Computed values

Measurements on Fe0.60Ni0.40 (alloy, Fm-3m) find a bulk modulus of 129 GPa (paramagnetic-state modulus). At the PBEsol, Reuss's bound at 300 K level, Fe₃Ni₂ (#139) shows a Reuss bulk modulus at 300 K by PBEsol of 189.9 GPa.

At the full matrix elements in PBEsol, on HSE06's bands level, TbZnSbO (#129) shows an electron mobility from full matrix elements of 29 cm²/(V s).

According to DFT-r2SCAN, Sc₃C (#12) has a density of 3.11 g/cm³, an energy above competing phases of 36 meV/atom, a cohesive energy of 5.32 eV/atom and a states at Fermi level of 0.84 per eV per atom.

According to Boltzmann equation in r²SCAN, K₃TaO₄ (#42) has a share of the lattice thermal conductivity that is tunnelling between modes at 300 K by the Boltzmann equation in r2SCAN of 20.79 %, a ratio of the best direction's lattice thermal conductivity to the worst's at 300 K by the Boltzmann equation in r2SCAN of 1.77, a lattice thermal conductivity in its worst direction at 300 K by the Boltzmann equation in r2SCAN of 0.89 W/(m K), a mean width of the phonons, as a share of their frequency, at 300 K by the Boltzmann equation in r2SCAN of 7.09 % and a mean lattice thermal conductivity in r2SCAN at 300 K of 1.18 W/(m K).

According to DFT-r2SCAN, a (213̄4) slab of Mg₃WO₆ (#148) has a surface energy of 1.27 J/m².

According to HSE06 with spin-orbit coupling where it matters, over all directions, orthorhombic magnesium germanium nitride has a mean electron effective mass of 0.27 electron masses.

According to DFT-r2SCAN, Tb₄PdGa₁₂ (#229) has a formation energy of -0.66 eV per atom.

At the DFT-r2SCAN level, SrMgB₂O₅ (#14) shows a volume of 11.2 Å³ per atom.